Calculated properties

crystal; space group; theory; remark; electron effective mass [m₀]
Y2LuAlO6; R-3; r2SCAN; -; 0.58
OsSb4; C222_1, #20; TASK; -; 0.57
Na2BaSrP2; P-4m2, #115; PBEsol; -; 0.22
SbN2F5; Immm, #71; rVV10; -; 1.31
LiZrRhPb; F-43m, #216; r2SCAN; -; 2.41
Ga2BiAsO8; Cmmm, #65; r2SCAN; -; 0.16
rubidium azide; R-3m, #166; r2SCAN; -; 0.94
YHI2; P6_3/mmc, #194; rVV10+SOC; -; 0.73
NaAgYInI6; R3, #146; PBEsol; doubtful; 0.89
MgCu2Ga2S5; Cm, #8; PBEsol; -; 0.15
Mg5SSe4; Immm; r²SCAN-L; doubtful; 0.32
Ta2MoO8; Cmm2, #35; TASK; doubtful; 2.64
HfTiS4; Pmn21; r2SCAN; -; 0.90
Sc6AlN7; R-3; r²SCAN+rVV10; -; 0.27
BeZn3S4; P-43m, #215; WC; -; 0.22
Rb2K2Na4Se3S; I4mm, #107; r2SCAN; -; 0.28